Calculated properties

Calculations on an O atom (bonded to 2 In and 2 Ga; to 2 In and 1 Ga without the defect; 3.45 Å from the defect) at an O vacancy (charge +2; the missing O was bonded to 2 Ga and 1 Zn; nearest metals Ga at 1.9 Å, Ga at 2.0 Å, Zn at 2.7 Å, Zn at 2.8 Å and Zn at 3.2 Å) in amorphous InGaZnO<sub>4</sub> generated with a cooling rate of 3 K/ps with DFT-r2SCAN (remark: such values missed their lab check; a learned potential made the glass) yield a ¹⁷O NMR quadrupolar coupling parameter C_Q of -2.32 MHz and an EFG asymmetry parameter η of 0.70.